DFT results

- ZrSSe, sheet, +1.6% biaxial strain in its plane: DFT-PBEsol ⟨d_NN⟩ 2.602 angstrom, vertical distance between the top and bottom atoms 2.970 angstrom, shortest Zr–X distance (X in the first shell) 2.555 angstrom, longest Zr bond length in the first coordination shell 2.696 angstrom
- ordered Sn0.5Ge0.5 in R-3m, -3% biaxial strain in the (11-20) plane: GFN1-xTB (tight binding) ΔE vs. the undeformed cell 8.893 meV atom⁻¹, direction-averaged in-plane stress σ_ip (positive for tension) -1.632 GPa
- MoW2S4Se2 in P3m1, +1% uniaxial strain along [0001]: PBE+D3(BJ) cell volume per atom 18.3 A^3/atom
- HfTi2TaO8 in Imm2: MACE-MPA-0 (machine-learned potential) Voigt–Reuss–Hill shear modulus 82.94 GPa, Young's modulus (Voigt–Reuss–Hill average) 217.6 GPa, ν_VRH 0.311, longitudinal wave speed c_L in a polycrystal 6.603 km/s, aggregate shear-wave velocity V_S 3.455 km/s, elastic-constant Debye temperature T_D 508.1 K
- Rb5Cl3Br2 in Immm, -0.5% biaxial strain in the (001) plane: DFT-PBEsol computed smallest direct gap 4.431 eV
- NaLi3C2O6 in C2/m: PBE+D3 (remark: doubtful) harmonic mean of the directional hole effective masses 2.665 m_e
- Zr5HfN6 in P-6m2, +1.5% shear strain between [0001] and [1-100]: DFT-PBEsol ⟨d_NN⟩ 2.256 angstrom, shortest Zr–X distance (X in the first shell) 2.256 angstrom, longest Zr bond length in the first coordination shell 2.299 angstrom
- NbLi2AsO6 in R-3: HSE06@PBE computed smallest direct gap 4.557 eV
- ReTaS4 in P-6m2: PBE+D3(BJ) cell volume per atom 17.9 A^3/atom
- In4C3 in R-3m: SevenNet-0 (machine-learned potential) (remark: without LO-TO splitting) highest phonon wavenumber at q = 0 (without LO–TO splitting) 565 cm⁻¹
- ordered MgS0.5Te0.5 in P3m1, -2% biaxial strain in the (11-20) plane: DFT-PBE ΔE vs. the undeformed cell 4.236 meV atom⁻¹, direction-averaged in-plane stress σ_ip (positive for tension) -1.118 GPa
- CdCaSi2O6 in C2/c, on the lattice of CaZnSi2O6: DFT (LDA) computed band gap E_g 3.92 eV
- HgCdBa2O4 in Pmn21: DFT-PBEsol harmonic mean of the directional hole effective masses 1.847 m_e
- AlSc4YN6 in P4mm, -1% biaxial strain in the (001) plane: DFT-PBEsol (remark: doubtful: the average over energy may be far from the value at the Fermi level itself, and can even change the other way) density of states N(E) averaged over approximately E_F ± 0.4 eV 0.036 states/eV per atom
- Sn3Pb3Si2 in Pmm2, at 1 GPa: DFT-PBEsol a-axis length 4.376 angstrom, lattice constant b 4.473 angstrom, c lattice constant 13.11 angstrom, calculated density 6.690 g/cm3, ⟨d_NN⟩ 2.716 angstrom, shortest Pb–X distance (X in the first shell) 2.687 angstrom
- Al2GaNAs2 in P3m1, on the lattice of Al2GaNP2: DFT-PBE density of states N(E) averaged over approximately E_F ± 0.2 eV 0.084 states/eV per atom